DFT results

Crystal, Symmetry, System, Functional, Maximum local spin moment [μ_B]
rhombohedral Br6HfMn, #148, on the lattice of MnPtBr6, HISS, 4.668